Calculated properties

L10 TaIr was studied in r2SCAN, where its states at Fermi level with spin-orbit coupling equals 0.71 per eV per atom and its cohesive energy with spin-orbit coupling equals 7.60 eV/atom.

Within r2SCAN, Ru4 Sc1 Ta3 (Pmmm, No. 47) is found to have a states at Fermi level with spin-orbit coupling of 0.77 per eV per atom and a cohesive energy with spin-orbit coupling of 6.88 eV/atom.

Within r2SCAN, Au4 Mn1 Pd15 (P4/mmm, No. 123) is found to have a states at Fermi level with spin-orbit coupling of 1.02 per eV per atom.

Within r2SCAN, Pd2 Pt4 Ta1 (C2/m, No. 12) is found to have a states at Fermi level with spin-orbit coupling of 0.71 per eV per atom.